First-principles data

amorphous Ga-Zn oxide (Ga:Zn = 1:5), Zn atom (bonded to 4 O; 3.92 Å from the defect) at an O vacancy (charge 0; the missing O was bonded to 1 Ga and 3 Zn; nearest metals Zn at 1.4 Å, Zn at 1.8 Å, Zn at 1.9 Å, Ga at 3.0 Å and Zn at 3.4 Å); r²SCAN (remark: not checked against measurements; a learned potential made the glass; includes a lasting rearrangement of the glass; with the core hole its sign may differ); Zn 1s BE shift (initial state only) vs. mean Zn BE of the defect-free film -0.20 eV; initial-state contribution to the Zn 1s binding energy shift, referenced to the same atom with no defect present -0.16 eV
a single Mo adatom on one layer of pseudomorphic Ru on W(110); transition-state theory on PBEsol (remark: not checked against measurements; a lower route may have been missed; the clean slab's structure differs between functionals; the added element's arrangement is assumed; the prefactor is assumed, and may be tenfold off); adatom-surface atom exchange rate per path at 25 °C 1.4 s⁻¹; adatom-surface atom exchange rate per path at 100 °C 450 s⁻¹; adatom-surface atom exchange rate per path at 250 °C 320000 s⁻¹; adatom-surface atom exchange rate per path at 400 °C 1.2e+07 s⁻¹
bare tetragonal SrTiO3(001), TiO2-ended, ordered monolayer of the alcohol C12H26O (R-OH → RO* + H*, R = dodecyl, H* on a surface anion); r²SCAN+rVV10 on rev-vdW-DF2 geometries (remark: not checked against measurements; a small difference, which magnifies errors; at one density or more, protons moved, so the layer isn't quite the equation's product); ΔE$_{rxn}$ per additional molecule for a coverage change from 3.30 to 4.95 nm⁻² (exothermic if negative) -2.2 eV
copper (Fm$\bar{3}$m), ordered alloy with Ir on 1 of 16 Cu sites, neutral Cu15Ir cell of symmetry Im-3m, in tension along [110], other stresses relaxed; r²SCAN; stored elastic energy at 8.8% elongation 25.2 meV per atom; stored elastic energy at 10% elongation 29.6 meV per atom